formula, space group, measured, functional, remark, result
trigonal Al14Si3N18, P3m1, -, r2SCAN, -, net magnetic moment μ 0.00 μB/atom
trigonal Al4PbCaSi4O16, P-3, -, HSE06, -, calculated band-gap energy 6.01 eV
monoclinic PtNiO3, P21/c, -, r²SCAN+U, -, formation enthalpy -0.90 eV atom⁻¹
(001) tetragonal ScCsTe4 surface, P4/nbm, -, r²SCAN+rVV10, -, ionization potential (IP) 0.83 eV
tetragonal Si2H2S3, P-421c, -, HSE06+D3, -, formation enthalpy -0.50 eV atom⁻¹
rhombohedral GaCu2, R3m, -, PBEsol, -, average volume per atom 12.6 Å³ per atom
orthorhombic ZrHf2YN5, Cmcm, -, r2SCAN, -, average volume per atom 12.7 Å³ per atom
Sr2ZrTiN4, P4/nmm, -, r2SCAN, -, density ρ 4.89 g/cc; decomposition energy (negative if stable) 7 meV atom⁻¹; crystal binding energy relative to isolated atoms 5.72 eV atom⁻¹
orthorhombic PdSrSe, Cmcm, -, r2SCAN, -, average volume per atom 24.5 Å³ per atom
trigonal Pt3TiZrY3, P-31m, -, r2SCAN, -, density ρ 9.56 g/cc; crystal binding energy relative to isolated atoms 5.97 eV atom⁻¹; Fermi-level density of states 0.851 per eV per atom
tetragonal In2ZnCsAs3, P42/mmc, -, HSE06, -, calculated minimum direct band gap 0.46 eV
Zr2Be16Al, R3m, -, r2SCAN, -, formation enthalpy -0.23 eV atom⁻¹
SiC, P3m1, SiC (phase not stated): formation enthalpy = -65.3 kJ/mol (298 K), r2SCAN, -, formation enthalpy -0.25 eV atom⁻¹
(112) tetragonal V3O surface, P42/mnm, -, r2SCAN, -, surface energy 2.17 J/m2
Cd3Zn7Al4Se15, P1, -, r2SCAN, -, average volume per atom 24.7 Å³ per atom
orthorhombic Er2BaSe4, Pnma, "density = 6.48 g/cm³ (CaFe2O4 type, pycnometric)", r²SCAN+rVV10, -, density ρ 6.68 g/cc; decomposition energy (negative if stable) -71 meV atom⁻¹
monoclinic Cu2SiS3, -, -, r²SCAN+rVV10, -, average volume per atom 17.2 Å³ per atom
monoclinic IrNi40Te32, Pm, -, r2SCAN, -, average volume per atom 19.1 Å³ per atom
(001) tetragonal CuBaGeN surface, P4/nmm, -, "PET-MAD, on structures that it relaxed and DFT didn't", "on (001), nearest to N", "energy barrier for NH3(ads) dissociation from a machine learning force field (MLFF), with structures optimised by the same model 0.38 eV; transition-state energy for NH3 dissociation (MLIP energies and geometries) -0.04 eV"
CuAlZrSiN4, Pc, -, "a learned potential, harmonic, on a structure that the potential relaxed and DFT didn't", -, "lowest Γ-point optical phonon frequency from a machine-learned potential (negative if imaginary) 99 cm-1; maximum phonon frequency at Γ from a machine-learned interatomic potential (no NAC) 877 cm-1; minimum phonon frequency over cell-doubling q-points with a machine-learned interatomic potential (negative values denote imaginary frequencies) 73 cm-1; imaginary soft-mode frequency from an ML potential (most negative value, 0 if none) 0 cm-1; highest phonon frequency from a machine-learned interatomic potential 986 cm-1; MLIP-predicted mean phonon wavenumber 456 cm-1"
orthorhombic UAgCsTeS2, Cmcm, -, r2SCAN, the magnetic order is undecided, largest atomic magnetic moment 1.98 μ_B; saturation magnetic polarisation J_s 0.12 T; energy gain of the FM state over the most stable alternative spin configuration 0.0 meV per magnetic atom
tetragonal V4Zr4Ge3Si, P4mm, -, r2SCAN, -, formation enthalpy -0.77 eV atom⁻¹
orthorhombic ZnS2 (zinc disulfide), Pnnm, ZnS2 (Pa-3): band gap = 2.7 eV, HSE06, -, calculated band-gap energy 2.09 eV
monoclinic Ag2SiS3, P21/c, -, r2SCAN, no self-trapped carrier was found, self-trapping energy E_ST of a hole 0.00 eV